Simulation summary

HfO2 [Pca21], N on O's site, in its lowest form at each charge by DD-r2SCAN (remark: its two charges lie on unlike sites or axes; not checked against measurements) -> charge-state transition level (0/1-) referenced to the VBM 2.46 eV, ∂(ε(0/-1) − E$_{VBM}$)/∂P 6 meV/GPa, pressure coefficient of E$_C$ − ε(0/-1) 5 meV/GPa